With optB88-vdW, we obtain for the (110) surface of CoV [Pm-3m] (10.1 Å film) a net spin moment of 0.60 μB per atom.

Calculations on a RhCo3(0001) slab [P63/mmc, hexagonal] (8.1 Å thick) with MS-PBEl yield a density of states N(E) averaged over approximately E_F ± 0.2 eV of 0.713 states/eV per atom, a spin polarization around the Fermi energy of -53.83 % and a highest spin moment of any atom of 1.969 μ_B.

Calculations on In6TeS2Se3 [P3m1, trigonal] with DD-RSH-CAM yield a calculated largest E_g near the Fermi energy of 1.206 eV and a calculated occupied-unoccupied gap of 1.206 eV.

With HISS, we obtain for a Hf5Co4Zn(110) slab [P4/mmm, tetragonal] (6.7 Å thick) (remark: doubtful: it includes the strain energy of another functional's geometry) a surface energy γ of 2.34 J/m2.

Calculations on an Au3Ag2In2(001) slab [P-1, triclinic] (6.6 Å thick) with r2SCAN (remark: doubtful) yield a density of states N(E) averaged over approximately E_F ± 0.2 eV of 0.365 states/eV per atom.

With PBEsol, we obtain for a K2MgGeS4(100) slab [I-42m, tetragonal] (11.4 Å thick) a surface energy γ of 0.26 J/m2.

Calculations on the point defect N(S) in MoSTe [P63mc, hexagonal] (sublattice concentration 1/8) with LDA (remark: doubtful: the moment doesn't fit the electron count, so bands are partly filled on this k-mesh) yield a calculated occupied-unoccupied gap of 0.000 eV.

Calculations on a neutral Rh vacancy (site 3 of 4) in Ti2Rh9Zn [P4/mmm] (48-atom cell) with HSE06 yield a density of states N(E) averaged over approximately E_F ± 0.4 eV of 0.601 states/eV per atom.